{"formula": "Ir(CH3C(O)CHC(CH2)O)(acac) adsorbed on Si-terminated IrSi(011) (axes b < a < c)", "case": "acac: acetylacetonate", "xc": "rev-vdW-DF2", "shortest Ir–Si bond length between adsorbate and surface [angstrom]": 2.28, "shortest iridium-iridium bond from adsorbate to surface [angstrom]": 2.71, "shortest C–Si bond length between adsorbate and surface [angstrom]": 1.98, "shortest O–Si bond length between adsorbate and surface [angstrom]": 1.68, "shortest C–Ir bond length between adsorbate and surface [angstrom]": 2.28, "maximum C-C bond length within the adsorbate [angstrom]": 1.55}